* O3 V1 Zn1 in R-3, #148: PET-OMat-S (machine-learned potential) Voigt–Reuss–Hill shear modulus 50.21 GPa, Young's modulus (Voigt–Reuss–Hill average) 136.4 GPa, elastic stiffness c11 256.9 GPa, elastic stiffness c12 143.2 GPa, elastic stiffness c13 100.2 GPa, elastic stiffness c33 248.1 GPa
* Co1 Cs1 H6 Zn1 in P312, #149: SevenNet-0+D3(BJ) (machine-learned potential) Voigt–Reuss–Hill shear modulus 12.10 GPa, Young's modulus (Voigt–Reuss–Hill average) 31.33 GPa, elastic stiffness c11 68.05 GPa, elastic stiffness c12 38.35 GPa, elastic stiffness c13 8.89 GPa, elastic stiffness c33 24.70 GPa
* WPt7 in I4/mmm: MACE-MPA-0 (machine-learned potential) Voigt–Reuss–Hill shear modulus 80.20 GPa, Young's modulus (Voigt–Reuss–Hill average) 218.9 GPa, elastic stiffness c11 357.2 GPa, elastic stiffness c12 221.8 GPa, elastic stiffness c13 226.6 GPa, elastic stiffness c33 358.1 GPa
* Ag1 In1 S1 Se2 Sr1 in Cmcm, #63: SevenNet-0 (machine-learned potential) Voigt–Reuss–Hill shear modulus 12.97 GPa, Young's modulus (Voigt–Reuss–Hill average) 35.25 GPa, Poisson's ratio (Hill) 0.359, longitudinal sound speed in the polycrystalline material 3.243 km s⁻¹, transverse elastic wave velocity in the polycrystal 1.520 km s⁻¹, elastic-constant Debye temperature TD 175.0 K
* Fe1 Pd2 Ti1 in I4/mmm, #139: EAM (force field) Voigt–Reuss–Hill shear modulus 42.00 GPa, Young's modulus (Voigt–Reuss–Hill average) 115.5 GPa, elastic stiffness c11 177.3 GPa, elastic stiffness c12 143.8 GPa, elastic stiffness c13 138.6 GPa, elastic stiffness c33 187.0 GPa
* VIr4Si5 in P3m1: MACE-MPA-0 (machine-learned potential) Voigt–Reuss–Hill shear modulus 31.34 GPa, Young's modulus (Voigt–Reuss–Hill average) 88.77 GPa, elastic stiffness c11 180.8 GPa, elastic stiffness c12 161.5 GPa, elastic stiffness c13 155.8 GPa, elastic stiffness c33 338.8 GPa
* Zr4W in I4/m: PET-OMat-S (machine-learned potential) Voigt–Reuss–Hill shear modulus 23.89 GPa, Young's modulus (Voigt–Reuss–Hill average) 65.69 GPa, elastic stiffness c11 114.4 GPa, elastic stiffness c12 71.36 GPa, elastic stiffness c13 69.88 GPa, elastic stiffness c33 140.6 GPa
* ordered Cd0.2Hg0.8Se0.6Te0.4 in Cm, #8: PBEsol Voigt–Reuss–Hill shear modulus 14.14 GPa, Young's modulus (Voigt–Reuss–Hill average) 38.53 GPa, Poisson's ratio (Hill) 0.363, longitudinal sound speed in the polycrystalline material 2.947 km s⁻¹, transverse elastic wave velocity in the polycrystal 1.367 km s⁻¹, elastic-constant Debye temperature TD 146.1 K
* Ba1 Sb1 Sr1 in I4/mmm, #139: PET-MAD-S 1.6 (machine-learned potential) Voigt–Reuss–Hill shear modulus 20.66 GPa, Young's modulus (Voigt–Reuss–Hill average) 49.98 GPa, elastic stiffness c11 52.24 GPa, elastic stiffness c12 7.65 GPa, elastic stiffness c13 17.28 GPa, elastic stiffness c33 77.46 GPa
* In1 Ir2 Nb2 in P4/mbm, #127: MACE-MPA-0 (machine-learned potential) Voigt–Reuss–Hill shear modulus 51.56 GPa, Young's modulus (Voigt–Reuss–Hill average) 140.3 GPa, elastic stiffness c11 201.2 GPa, elastic stiffness c12 165.0 GPa, elastic stiffness c13 122.6 GPa, elastic stiffness c33 288.9 GPa
* Ba5 O1 Sb2 Te1 in P4/mmm, #123: MACE-MPA-0 (machine-learned potential) Voigt–Reuss–Hill shear modulus 17.81 GPa, Young's modulus (Voigt–Reuss–Hill average) 45.07 GPa, elastic stiffness c11 60.06 GPa, elastic stiffness c12 18.22 GPa, elastic stiffness c13 16.91 GPa, elastic stiffness c33 63.76 GPa
* Na1 O2 Y1 in P6_3/mmc, #194, under an applied pressure of 10 GPa: PBEsol Voigt–Reuss–Hill shear modulus 60.57 GPa, Young's modulus (Voigt–Reuss–Hill average) 157.5 GPa, elastic stiffness c11 285.8 GPa, elastic stiffness c12 92.31 GPa, elastic stiffness c13 63.46 GPa
* Fe1 Ir1 La1 Si2 in F222, #22, F222-type ordering: PET-OMat-S (machine-learned potential) Voigt–Reuss–Hill shear modulus 85.50 GPa, Young's modulus (Voigt–Reuss–Hill average) 209.4 GPa, ω_max(Γ) of the simulation cell 410.7 cm^-1, energy relative to the I-4m2 ordering -6.019 meV per atom, Poisson's ratio (Hill) 0.225, longitudinal sound speed in the polycrystalline material 5.287 km s⁻¹
* Br3 Sc1 in P6_3/m, #176: r2SCAN Voigt–Reuss–Hill shear modulus 6.60 GPa, Young's modulus (Voigt–Reuss–Hill average) 16.06 GPa, elastic stiffness c11 6.95 GPa, elastic stiffness c12 1.84 GPa, elastic stiffness c13 3.75 GPa
* Mo1 Nb2 Ni1 in Fm-3m, #225, same cell size and shape as Nb2MoRu: PET-OMat-S (machine-learned potential) Voigt–Reuss–Hill shear modulus 44.57 GPa, Young's modulus (Voigt–Reuss–Hill average) 122.3 GPa, elastic stiffness c11 197.1 GPa, elastic stiffness c12 141.3 GPa, elastic stiffness c44 60.99 GPa, Poisson's ratio (Hill) 0.372
* Co2 Ge1 Si1 Sr1 in I4mm, #107: MACE-MPA-0 (machine-learned potential) Voigt–Reuss–Hill shear modulus 41.78 GPa, Young's modulus (Voigt–Reuss–Hill average) 101.7 GPa, elastic stiffness c11 149.6 GPa, elastic stiffness c12 38.01 GPa, elastic stiffness c13 42.77 GPa, elastic stiffness c33 55.18 GPa
* AgZnAlSe3 in Cm, Cm order with 57% unlike pairs: PET-OMAD-S (machine-learned potential) Voigt–Reuss–Hill shear modulus 20.32 GPa, Young's modulus (Voigt–Reuss–Hill average) 54.64 GPa, ω_max(Γ) of the simulation cell 369.9 cm^-1, total energy minus that of the Cm configuration in which 71% of pairs are unlike 10.09 meV per atom, Poisson's ratio (Hill) 0.344, longitudinal sound speed in the polycrystalline material 4.086 km s⁻¹
* ordered TiS0.5Se0.5Te in R3m, #160: rVV10 Voigt–Reuss–Hill shear modulus 19.38 GPa, Young's modulus (Voigt–Reuss–Hill average) 49.52 GPa, elastic stiffness c11 99.77 GPa, elastic stiffness c12 35.16 GPa, elastic stiffness c13 12.93 GPa
* Al3 Mo4 W1 in I4/mcm, #140: PET-MAD-S 1.6 (machine-learned potential) Voigt–Reuss–Hill shear modulus 110.7 GPa, Young's modulus (Voigt–Reuss–Hill average) 279.5 GPa, elastic stiffness c11 377.0 GPa, elastic stiffness c12 94.83 GPa, elastic stiffness c13 111.9 GPa, elastic stiffness c33 371.7 GPa
* Ca3HfRh8 in P3m1: MACE-MPA-0 (machine-learned potential) Voigt–Reuss–Hill shear modulus 42.66 GPa, Young's modulus (Voigt–Reuss–Hill average) 115.0 GPa, elastic stiffness c11 194.3 GPa, elastic stiffness c12 97.90 GPa, elastic stiffness c13 83.05 GPa, elastic stiffness c33 214.9 GPa
* Ag2 Cd1 Ge1 Se3 Te1 in Cm, #8: MACE-MPA-0+D3(BJ) (machine-learned potential) Voigt–Reuss–Hill shear modulus 9.47 GPa, Young's modulus (Voigt–Reuss–Hill average) 26.44 GPa, Poisson's ratio (Hill) 0.396, longitudinal sound speed in the polycrystalline material 3.077 km s⁻¹, transverse elastic wave velocity in the polycrystal 1.279 km s⁻¹, elastic-constant Debye temperature TD 142.8 K
* Rb2SrF2I2 in I4/mmm, on the lattice of Rb2CaF2I2: SevenNet-0 (machine-learned potential) Voigt–Reuss–Hill shear modulus 11.03 GPa, Young's modulus (Voigt–Reuss–Hill average) 28.44 GPa, elastic stiffness c11 57.87 GPa, elastic stiffness c12 24.50 GPa, elastic stiffness c13 9.54 GPa, elastic stiffness c33 24.64 GPa
* Cd1 Mn1 Pt2 in P4/mmm, #123: PET-OMat-S (machine-learned potential) Voigt–Reuss–Hill shear modulus 52.68 GPa, Young's modulus (Voigt–Reuss–Hill average) 141.2 GPa, ω_max(Γ) of the simulation cell 240.9 cm^-1, Poisson's ratio (Hill) 0.340, longitudinal sound speed in the polycrystalline material 3.908 km s⁻¹, transverse elastic wave velocity in the polycrystal 1.923 km s⁻¹
* Ca2 Ge1 Zn1 in Fm-3m, #225, same cell size and shape as Ca2ZnSn: PET-OMat-S (machine-learned potential) Voigt–Reuss–Hill shear modulus 22.57 GPa, Young's modulus (Voigt–Reuss–Hill average) 52.70 GPa, elastic stiffness c11 59.28 GPa, elastic stiffness c12 9.98 GPa, elastic stiffness c44 21.28 GPa, Poisson's ratio (Hill) 0.168